DFT results

We ran harmonic transition-state theory on RPBE//rev-vdW-DF2 on CHCHO* → C2H2* + O* on W(110) and found that its base-10 logarithm of the forward reaction rate constant in s⁻¹ at 200 °C is 10.7, its base-10 logarithm of the forward reaction rate constant in s⁻¹ at 300 °C is 11.1, its base-10 logarithm of the forward reaction rate constant in s⁻¹ at 400 °C is 11.4 and its log10 of the reverse rate constant in s⁻¹ at 300 °C, per site at unit coverages is -11.8.

We ran harmonic transition-state theory on rev-vdW-DF2 on Mo–CH2CHCHCH2 bond cleavage in adsorbed Mo(CH2CHCHCH2), giving Mo* + CH2CHCHCH2*, on Mo(110) (remark: this method missed its lab check on barriers) and found that its base-10 logarithm of the forward reaction rate constant in s⁻¹ at 200 °C is 5.9, its base-10 logarithm of the forward reaction rate constant in s⁻¹ at 300 °C is 7.2, its base-10 logarithm of the forward reaction rate constant in s⁻¹ at 400 °C is 8.2 and its log10 of the reverse rate constant in s⁻¹ at 300 °C, per site at unit coverages is 7.2.

We ran harmonic transition-state theory on optB88-vdW//rev-vdW-DF2 on the reaction Mo((CH3)3CN)2(N(CH3)2)2* + H* → Mo((CH3)3CN)2(N(CH3)2)* + HN(CH3)2* on Si-terminated tetragonal MoSi2(112) (remark: the same calculation in rev-vdW-DF2 missed its lab check on barriers; the barrier may be far too high, as the path may not begin at the reactant's lowest pose) and found that its base-10 logarithm of the per-site forward rate constant in s⁻¹ at 200 °C and unit coverages is -3.4, its base-10 logarithm of the per-site forward rate constant in s⁻¹ at 300 °C and unit coverages is -0.4, its base-10 logarithm of the per-site forward rate constant in s⁻¹ at 400 °C and unit coverages is 1.8 and its log10 of the reverse rate constant in s⁻¹ at 300 °C, per site at unit coverages is -7.9.

We ran harmonic transition-state theory on RPBE//rev-vdW-DF2 on the decomposition of adsorbed Al(N(CH3)2)2(Me-amd) to adsorbed Al(N(CH3)2)(Me-amd) and N(CH3)2 on the (110) surface of NiAl terminated by aluminum and nickel (Me-amd: N,N'-dimethylacetamidinate) and found that its base-10 logarithm of the forward reaction rate constant in s⁻¹ at 200 °C is 13.0, its base-10 logarithm of the forward reaction rate constant in s⁻¹ at 300 °C is 13.1, its base-10 logarithm of the forward reaction rate constant in s⁻¹ at 400 °C is 13.1, its log10 of the reverse rate constant in s⁻¹ at 300 °C, per site at unit coverages is 5.4 and its log10 of the reaction probability per incident gas molecule at 300 °C is -11.7.